Computed values

Compound & Space group & Case & Theory & Remark & Result \\
\hline
VCrRuGa & F-43m & (110) surface, 4.2 Å film & PBEsol+SOC & doubtful & magnetic moment 0.56 μB/atom \\
Cu$_2$Sb$_2$Se$_5$ & - & neutral V$_{Sb}$ in a sheet, 36-atom cell & vdW-DF & - & density of states within about 0.4 eV of the Fermi level 0.467 states/eV per atom \\
Mg$_2$PtPd & Cmmm, orthorhombic & neutral V$_{Mg}$, 32-atom cell, from the pure elements & WC & doubtful: it includes the strain energy of another functional's geometry & formation energy 2.75 eV \\
In$_2$AlNAs$_2$(11-20) surface & P3m1, trigonal & 3.9 Å film & PET-MAD-S 1.6 (machine-learned potential) & - & surface energy 0.46 J/m2 \\
NaCl-type tin(II) selenide & - & Ir$_{Sn}$, 1 in 16 & DFT-LDA & doubtful: the moment doesn't fit the electron count, so bands are partly filled on this k-mesh & net spin moment of the cell 0.659 μB; largest spin moment on one atom 0.158 μB \\
MoRh$_2$ & Pnma, orthorhombic & - & PET-OMat-S (machine-learned potential) & - & formation energy -0.25 eV/atom \\
Ni2Sn3 & P63/mmc & neutral Ni vacancy, 30-atom cell & DFT (PBEsol) & - & density of states within about 0.4 eV of the Fermi level 0.375 states/eV per atom \\
stannite Cu2CdGeSe4 & I-42m & (100) surface, 11.5 Å film & r2SCAN meta-GGA & - & electron affinity 4.89 eV \\
Cs$_2$SiH$_6$ & P-3m1, trigonal & - & DFT (PBEsol) & - & volume 15.1 Å³/atom \\
MgZr$_2$Pt(110) surface & P4mm, tetragonal & 11.7 Å film & r²SCAN+SOC & - & work function 3.88 eV \\
V$_6$Fe$_7$ & R-3m, rhombohedral & - & DFT (PBEsol) & doubtful & elastic constant C13 142.8 GPa; elastic constant C33 380.7 GPa; elastic constant C44 98.08 GPa; largest spin moment on one atom 0.882 μB; Poisson's ratio (Hill average) 0.290; longitudinal speed of sound in a polycrystal 7.165 km/s \\
YSc2N3 & Cmcm & Si substituting for N (next to 2 Sc and 3 Y), 1 in 18 & r²SCAN+D3(BJ) & - & net spin moment of the cell 1 μB; largest spin moment on one atom 0.340 μB \\
MgCdZnS$_3$ & Imm2, orthorhombic & - & SOGGA11-X & - & calculated band gap 4.99 eV \\
Mg$_9$GaSn$_2$ & P4/mmm, tetragonal & Zn$_{Sn}$, 1 in 8 & sX-LDA & - & density of states within about 0.4 eV of the Fermi level 0.353 states/eV per atom \\
SrSnS$_2$ & Pmn2$_1$, orthorhombic & - & DFT (PBEsol) & - & calculated band gap 0.56 eV \\
Zr$_2$TaSe$_5$Te & Cm, monoclinic & two-dimensional (2D) nanosheet, 1 layer & HSE06+D3(BJ) & - & density of states within about 0.2 eV of the Fermi level 0.275 states/eV per atom \\
HfZrAu2 & P4mm & neutral Hf vacancy, 32-atom cell & r2SCAN meta-GGA & - & density of states within about 0.4 eV of the Fermi level 0.580 states/eV per atom \\
Ti$_2$InGa & P4/mmm, tetragonal & neutral V$_{Ti}$, 32-atom cell & HSE06 hybrid DFT & - & density of states within about 0.4 eV of the Fermi level 0.494 states/eV per atom \\
PtCo$_7$Si$_3$Ge & Pm, monoclinic & - & HSE06 hybrid DFT & - & density of states within about 0.4 eV of the Fermi level 0.199 states/eV per atom; spin polarisation near the Fermi level 14.41 %; largest spin moment on one atom 1.683 μB \\
ScHf$_4$N$_4$(001) surface & I4/m, tetragonal & 9.0 Å film & r2SCAN meta-GGA & - & surface energy 1.66 J/m2 \\
Sr2IrPt3Ga4 & P-4m2 & neutral Ga vacancy (site 3 of 3), 30-atom cell, from the pure elements & PET-OMAD-S (machine-learned potential) & - & formation energy 2.38 eV \\
Zr4ZnGaC2 & P-6m2 & (11-20) surface, 6.6 Å film & DFT-LDA & - & calculated band gap 0.00 eV \\
Be$_2$Hg$_2$STe$_3$ & Pmm2, orthorhombic & - & OFR2 & - & calculated widest gap near the Fermi level 0.354 eV; calculated gap between filled and empty levels 0.354 eV \\
InAlAsSb(11-20) surface & R3m, rhombohedral & 4.3 Å film & HISS & - & calculated band gap 2.31 eV \\
BiGaSnTe & R3m, rhombohedral & two-dimensional (2D) nanosheet, 2 layers & rVV10 & - & density of states within about 0.2 eV of the Fermi level 0.133 states/eV per atom \\
PtB (platinum monoboride) & R-3m, rhombohedral & Cu$_{Pt}$, 1 in 14 & PET-OMat-S (machine-learned potential) & - & substitution energy 1.32 eV \\
CoPt$_3$ & P4/mmm, tetragonal & - & r2SCAN meta-GGA & - & formation energy -0.11 eV/atom \\
HfSn$_2$GeO$_8$(010) surface & Cmmm, orthorhombic & 10.0 Å film & r2SCAN meta-GGA & - & surface energy 1.34 J/m2 \\
TaNiSi(100) surface & Pnma, orthorhombic & 12.3 Å film & r2SCAN meta-GGA & - & mean distance to the nearest neighbour 2.378 Å; distance between the film's outermost nuclei 11.89 Å; shortest distance between two atoms 2.205 Å \\
Ni$_7$GaP$_2$(100) surface & I4/mmm, tetragonal & 7.2 Å film & HSE06 hybrid DFT & doubtful: it includes the strain energy of another functional's geometry & surface energy 1.69 J/m2 \\
Ti$_6$Sn$_2$O(0001) surface & P-3m1, trigonal & 9.4 Å film & SOGGA & - & density of states within about 0.2 eV of the Fermi level 1.359 states/eV per atom \\
Ti$_3$Nb$_3$GeSi$_2$(10-10) surface & P-62m, hexagonal & 17.7 Å film & r²SCAN+D3(BJ) & - & surface energy 3.04 J/m2 \\